First-principles data

## Pd6Cu2Sb [C2/m, No. 12]
r²SCAN results
size of the Sb NMR quadrupolar coupling CQ: 62.6 MHz
highest pure quadrupole resonance frequency of antimony: 18.7 MHz

## Sr2NiAl4Ge2 [I4/mmm, No. 139]
r²SCAN results
bare conduction-electron plasma energy Ep: 1.89 eV
smallest principal Drude plasma energy ħω_p: 1.09 eV
lowest plasmon excitation energy: 14.31 eV
percentage of solar radiation absorbed by an opaque slab: 53 %
light transmittance τv of a 10 nm layer: 21 %
width of the hyperbolic region: 0.00 eV

## ScCrV2O6 [P1, No. 1]
r2SCAN+U results
principal EFG component Vzz at the Sc site: 2.06 ×10²¹ V/m²
EFG asymmetry parameter η at the Sc site: 0.58
size of the Sc NMR quadrupolar coupling CQ: 11.0 MHz
highest pure quadrupole resonance frequency of scandium: 2.27 MHz
principal EFG component Vzz at the Cr site: 0.99 ×10²¹ V/m²
EFG asymmetry parameter η at the Cr site: 0.64

## EuMn2As2 [P-3m1, No. 164]
r²SCAN results
mean Eu Bader volume: 20.3 Å^3
mean Mn Bader volume: 15.0 Å^3
mean As Bader volume: 30.4 Å^3

## Zr4AgSi4 [C2/m, No. 12]
r²SCAN results
second-order elastic constant C44: 113 GPa
second-order elastic constant C55: 84.0 GPa
second-order elastic constant C66: 93.7 GPa
second-order elastic constant C15: 1.8 GPa
second-order elastic constant C25: 0.1 GPa
second-order elastic constant C35: 8.0 GPa

## AgGaGe2Se6 [Cc, No. 9]
r2SCAN+rVV10 shifted to the HSE06 gap results
refractive index at 589 nm in a direction 47° from the a axis: 2.83
refractive index (589 nm, 31° from c): 2.90
nb(589 nm): 2.91

## Cu3NpBr8 [R-3m]
r2SCAN+rVV10 results
shortest Cu–Br bond length: 2.51 Å
shortest Np–Br bond length: 2.77 Å

## NdRu2Si2 [I4/mmm, No. 139]
r²SCAN results
real part of the dielectric constant at a wavelength of 633 nm: 4.9
imaginary part of the dielectric constant at a wavelength of 633 nm: 17

## CsAcSnS4 [P21/m, No. 11], Mössbauer hyperfine parameters of 119Sn
r2SCAN+rVV10 results
δIS (Sn, rel. to CaSnO3 or SnO2): 1.23 mm/s
Mössbauer quadrupole splitting of tin: 0.48 mm/s
principal EFG component Vzz at the Sn site: -5.77 ×10²¹ V/m²
EFG asymmetry parameter η at the Sn site: 0.09

## Ca2Pd9Sn3 [Cmcm]
r²SCAN results
ρλ along the worst axis: 20.7 ×10⁻¹⁶ Ω m²

## K2TlPaSe4 [P2/m, No. 10]
r2SCAN+rVV10 results
B0: 30 GPa

## TiCuAu2 [Pmmn, No. 59]
r²SCAN results
mean Ti Bader volume: 9.7 Å^3
mean Cu Bader volume: 12.2 Å^3
mean Au Bader volume: 20.1 Å^3